Simulation summary

We ran r2SCAN+rVV10 on Li4SnSb3 (P4/mmm) and found that its minimum plasma frequency over polarization directions is 5.27 eV.